Computed values

Compound; Space group; Case; Method; Remark; Spin-up minus spin-down p occupation in the atom's PAW sphere [electrons]
α-aluminum oxide; -; Ge_{Al}–Zr_{Al} complex, charge -1, spin 1/2, about C3 symmetry, nucleus: O with 3 Al at 1.82 to 1.92 Å and 1 Ge at 2.00 Å, 2.0 Å from the atom with the most spin, mean of 3 alike; HSE; -; 0.046
m-hafnia; -; S_{O}–Zr_{Hf} complex, charge +1, spin 1/2, on the O site with 3 Hf at a mean 2.08 Å, about C1 symmetry, nucleus: O with 3 Hf at 2.16 to 2.27 Å and 1 Zr at 2.23 Å, 2.82 Å from the atom with the most spin; HSE; this charge is never the stable one; 0.038
gallium(III) nitride; -; point defect W_{Ga}, charge +2, spin 1/2, about Cs symmetry, nucleus: N with 1 W at 1.93 Å and 3 Ga at 2.01 to 2.03 Å, 1.93 Å from the atom with the most spin; HSE; -; 0.008
baddeleyite (zirconium dioxide); -; N_{O}–Y_{Zr} complex, charge -1, spin 1/2, on the O site with 4 Zr at a mean 2.21 Å, about C1 symmetry, nucleus: O with 3 Zr at 2.14 to 2.21 Å and 1 Y at 2.25 Å, 2.75 Å from the atom with the most spin; HSE; this charge is never the stable one; 0.019
h-BN; P63/mmc; O on N's site next to O on N's site, at the measured lattice, charge -1, spin 1/2, about C1 symmetry, nucleus: O with 2 B at 1.40 to 1.41 Å, part of the defect, 1.41 Å from the atom with the most spin; HSE; -; 0.059
alpha-quartz GeO2; P3121; Al on Ge's site, charge +1, spin 1, about C2 symmetry, nucleus: O with 1 Al at 1.68 Å and 1 Ge at 1.72 Å, 2.72 Å from the atom with the most spin, mean of 2 alike; HSE; -; 0.066
alpha-quartz silicon dioxide; -; N_{O}–S_{O} complex, charge 0, spin 1/2, about C1 symmetry, nucleus: O with 2 Si at 1.61 to 1.62 Å, 2.62 Å from the atom with the most spin; HSE; -; 0.032
ordered Hf0.5Zr0.5O2; Pc; Sr_{Hf}–Ti_{Hf} complex, polar orthorhombic phase, Hf and Zr in alternate (001) planes, charge -1, spin 1/2, about C1 symmetry, nucleus: O with 1 O at 2.07 Å, 1 Hf at 2.08 Å, 1 Zr at 2.10 Å and 1 Sr at 2.33 Å, with the most spin; HSE; this charge is never the stable one; 0.507
aluminum nitride; -; Hf_{Al}–N_{i} complex, charge +1, spin 1/2, about C1 symmetry, nucleus: N with 1 N at 1.34 Å, 2 Al at 1.86 to 1.93 Å and 1 Hf at 2.14 Å, part of the defect, 1.34 Å from the atom with the most spin; HSE; -; 0.190
β-silicon nitride; -; Hf_{Si}–Mg_{Si} complex, charge -1, spin 1/2, about Cs symmetry, nucleus: N with 1 Si at 1.69 Å, 1 Hf at 1.98 Å and 1 Mg at 2.01 Å, with the most spin; HSE; -; 0.479
MgO; Fm-3m; B on Mg's site next to N on O's site, charge -1, spin 1/2, about Cs symmetry, nucleus: O with 5 Mg at 1.97 to 2.05 Å, 2.89 Å from the atom with the most spin; HSE; this charge is never the stable one; 0.019
zircon-type hafnium orthosilicate; -; Si_{Hf}–H_{i} complex, charge 0, spin 1/2, about C1 symmetry, nucleus: O with 1 H at 0.98 Å, 1 Si at 1.64 Å and 1 Hf at 2.28 Å, 2.87 Å from the atom with the most spin; HSE; this charge is never the stable one; 0.020